First-principles data

* ordered BeSe<sub>0.75</sub>S<sub>0.25</sub> in #215: HSE06 mean atomic volume 16.3 Å³ per atom
* LiBe2InSe4 in I-4: HSE06 mean atomic volume 20.9 Å³ per atom
* V<sub>11</sub>BiSr<sub>18</sub>O<sub>48</sub> in #8: r²SCAN mean atomic volume 14.3 Å³ per atom
* GaTi<sub>2</sub>N in #63: revTPSS mean atomic volume 12.5 Å³ per atom
* Ca4TeO7 in P21: HSE06 mean atomic volume 13.6 Å³ per atom
* Na2ThBr4Cl2 in P42/mnm: r2SCAN+rVV10 mean atomic volume 31.7 Å³ per atom
* PbSb<sub>3</sub>N<sub>36</sub> in #1: r2SCAN+rVV10 mean atomic volume 14.1 Å³ per atom
* Cu<sub>16</sub>Sc<sub>6</sub>Si<sub>7</sub> in #225: LDA mean atomic volume 13.0 Å³ per atom